Simulation summary

HISS predicts that rhenium on the hafnium site (Re_Hf) in baddeleyite-type HfO2 (M_tot = 0 μ_B at q = +3, M_tot = 1 μ_B at q = +2) (remark: this method missed its lab check) has a transition level above valence band (+3/+2) of 1.42 eV and a transition level below conduction band (+3/+2) of 5.15 eV.
r2SCAN+rVV10 predicts that Nb_Mo defect in a free-standing 2H-MoS2 monolayer (remark: such values missed their lab check) has a transition level above valence band (+1/0) of -0.29 eV, a transition level below conduction band (+1/0) of 2.06 eV, a transition level relative to the vacuum level (+1/0) of -6.45 eV, a transition level above valence band (0/-1) of 0.54 eV, a transition level below conduction band (0/-1) of 1.23 eV and a transition level relative to the vacuum level (0/-1) of -5.62 eV.
HSE06 predicts that vanadium (V, which isn't a vacancy) on Si's site in α-quartz SiO2 (P3221) (net spin 1 μB at charge 0 and 2 μB at charge -1) has a transition level above valence band (0/-1) of 4.92 eV and a transition level below conduction band (0/-1) of 2.90 eV.
rev-vdW-DF2 predicts that C on S's site in free-standing monolayer 1T-HfS2 (remark: the same atoms are lower as another defect; such values missed their lab check) has a transition level above valence band (+1/0) of 0.21 eV, a transition level below conduction band (+1/0) of 1.02 eV, a transition level relative to the vacuum level (+1/0) of -6.31 eV, a transition level above valence band (0/-2) of 0.71 eV, a transition level below conduction band (0/-2) of 0.51 eV and a transition level relative to the vacuum level (0/-2) of -5.81 eV.
DD-r2SCAN gives chlorine on the carbon site (Cl_C) in 4H-SiC (at a hexagonal (h) C lattice site, total spin moment 0 μB in the +1 charge state and 1 μB in the 0 charge state) (remark: the spin is unsure) a transition level above valence band (+1/0) of 2.59 eV and a transition level below conduction band (+1/0) of 0.91 eV.
DD-r2SCAN gives F on O's site next to interstitial H in HfZrO4 (Pc) (an ordered alloy, in its lowest form at each charge) (remark: the pair may not be bound; not checked against measurements) a transition level above valence band (+2/0) of 4.17 eV, a pressure coefficient of the transition level's height above the valence band (+2/0) of 0 meV/GPa and a pressure coefficient of the transition level's depth below the conduction band (+2/0) of 14 meV/GPa.
HSE06 predicts that boron atom replacing sulfur in a free-standing 1T-SnS2 monolayer (remark: the same atoms are lower as another defect; one charge is never the lowest in HSE06 (negative U); such values missed their lab check) has a transition level above valence band (+1/0) of 2.11 eV, a transition level below conduction band (+1/0) of 0.41 eV, a transition level relative to the vacuum level (+1/0) of -5.33 eV, a transition level above valence band (0/-1) of 1.14 eV, a transition level below conduction band (0/-1) of 1.38 eV and a transition level relative to the vacuum level (0/-1) of -6.30 eV.
HSE06 gives substitutional N on the O site in amorphous In-Ga-O (In:Ga = 1:1) (in place of an O atom that had three Ga nearest neighbors at 1.85, 1.88 and 2.04 Å) (remark: a learned potential made the glass; not checked against measurements, and a related check on crystals missed; one site in one model) a transition level above valence band (+1/-1) of 2.32 eV.